Simulation summary

amorphous SiO2 with 4.1 OH per nm², reaction O-H* + SiMe3(NMe2) → O-SiMe3* + HNMe2 (SiMe3(NMe2) = (dimethylamino)trimethylsilane), 1.45 nm² cell, gas at 10 Pa / transition-state theory on rev-vdW-DF2//r2SCAN+rVV10 (remark: not checked against measurements; one patch of a glass that a learned potential made; the slab has a lower form) / Arrhenius activation energy of desorption of the gaseous product (250 °C) 0.39 eV / log10 of the rate constant of desorption of the gaseous product in s⁻¹ (250 °C) 12.0
the gas-phase dissociation SnMe2⁻ → SnMe⁻ + CH3 / ωB97M-V//ωB97X-D3(BJ) (remark: not checked against measurements) / dissociation energy at 0 K 2.25 eV
3C-carborundum, point defect Se_C, charge +2, no free-carrier scattering / HSE06 (partly with r2SCAN force constants) + T-matrix and Boltzmann transport (remark: the same calculation in r2SCAN missed its lab check on dopants that give free carriers; the defect's scattering is probably a little low; may not be converged in the phonon mesh) / lattice thermal conductivity at 300 K (1e17 defects/cm³) 538 W/(m K) / lattice thermal conductivity at 300 K (1e18 defects/cm³) 512 W/(m K) / lattice thermal conductivity at 300 K (1e19 defects/cm³) 406 W/(m K) / lattice thermal conductivity at 300 K (1e20 defects/cm³) 219 W/(m K)
surface dissociation step Ti(NH2)Cl2* + * → Ti(NH)Cl2* + H* on N/Ti-terminated TiN(100) / harmonic transition-state theory on optB88-vdW//rev-vdW-DF2 (remark: the same calculation in rev-vdW-DF2 missed its lab check on barriers) / log10 of the forward rate constant in s⁻¹ (200 °C) 3.4 / log10 of the forward rate constant in s⁻¹ (300 °C) 5.0 / log10 of the forward rate constant in s⁻¹ (400 °C) 6.1 / log10 of the backward rate constant in s⁻¹ (300 °C, per site at unit coverages) 6.4
porous organosilica glass (SiCOH) with Me/Si = 2/3 (simulation cell: Si27C18O45H54), reaction Si-O + H2O → Si-OH + H-O of one molecule with one Si-O bond, at one 1.63 Å bond picked as typical, with the attacked Si bonded to 3 O and 1 C, and the leaving O to 2 Si at an angle of 134° to the bond / r2SCAN+rVV10 (remark: the glass is a bond-switching model) / zero-point correction to the energy of the molecule beside the bond before it reacts (relative to the free gas and the empty glass) 0.07 eV / zero-point correction to the transition-state energy (relative to the free gas and the empty glass) 0.01 eV / zero-point correction to the reaction energy (from the free gas and the empty glass) 0.10 eV
decomposition of surface-bound C2H5 to surface-bound CH3CH and hydrogen adatom on Mo(110) / r2SCAN+rVV10//rev-vdW-DF2 (remark: not checked against measurements) / reaction energy (each species adsorbed separately) -0.38 eV
Si0.5Ge0.5(100)-(2×1), with one H on each dimer atom, then modified (H replaced by F: 4.9 per nm²), recoil ejection of SiF3 from the surface, kick along the outward normal to the group SiF3 as a whole, which has 1 Si-Ge bond to the surface and whose Si lies 0.89 Å below the highest atom, 1.22 nm² cell at 0 K / DFT (r2SCAN) (remark: not checked against measurements) / frozen-atom removal energy (to take neutral SiF3 far away with every atom frozen) 2.89 eV
interstitial C at the Σ7 (321)[-111] symmetric tilt grain boundary in CsCl-type NiAl, 1.09 solute atoms per nm² / DFT (r2SCAN) (remark: not checked against measurements) / segregation energy from the same sort of site in bulk NiAl (negative if bound) (most stable site) -1.83 eV